DFT results

compound; case; method; remark; ZPE(product) − ZPE(separated reactants) [eV]
Si(111), with one Cl on each top Si atom; "etch step (*Si)2SiCl2 + F2(g) → (*Si)SiCl2F + *SiF (F2 breaking the Si-Si back bond; once the site has reacted with 1 Cl2), 1.15 nm² cell"; r2SCAN+rVV10; "an adsorbed atom starts beneath the surface; includes the strain of a crowded layer; other bonds change too"; 0.07